We ran optPBE-vdW on Ti2Rh9Cu in P4/mmm and found that its density of electronic states g(E) within roughly 0.4 eV on either side of the Fermi level is 0.944 states/eV per atom.